When a Si dangling bond with two C back-bonds and one N back-bond near the nitridated SiO2/4H-SiC(11-20) interface (0.6 Å into the 4H-SiC from interface 1, total charge 0, reaction: Si• + H2 → Si-H + H) is calculated with r2SCAN (remark: one path at one site in one model; a doubtful saddle; no saddle lies above both ends; the same calculation in HSE06 missed its lab check), the energy barrier from the initial state to the transition state is 0.55 eV and the ETS − EFS is 0.00 eV. We ran r2SCAN on silicon dangling bond with two Si neighbors and one O neighbor, near the interface between Si(001) and Al2O3 (0.6 Å into the Si from interface 1, the upper (001) face of Si against Al2O3, total charge +1, reaction: Si-H + H in a bond of the channel → bare Si + H2) (remark: one path at one site in one model; an end point may not be fully relaxed; more than one step, with one saddle converged; the same calculation in HSE06 missed its lab check) and found that its energy barrier from the initial state to the transition state is 0.87 eV.